DFT results

Compound & Symmetry & Method & Diffusion Monte Carlo correction to the cohesive energy [eV atom⁻¹] \\
\hline
BaSrMgTeO6 & F-43m & diffusion Monte Carlo on cohesion (with LDA's fixed nodes, against r2SCAN) & -0.22 \\